Simulation summary

Calculations on an As atom (bonded to 3 Ga at 2.47 to 2.48 Å and 1 Hf at 3.28 Å; 0.7 Å into the GaAs from the interface) in a stack of HfO2 on GaAs(110) with hybrid DFT (HSE06) (remark: one small model of the interface) yield a ground-state IAO charge of As of -0.31 e.